## BiSnSbTe$_{4}$, $\mathrm{Bi_{Sb}}^{0}$ center in a sheet, 28-atom simulation cell, with respect to the elemental phases
PET-OMAD-S+D3(BJ) (machine-learned potential) results
formation energy: -0.28 eV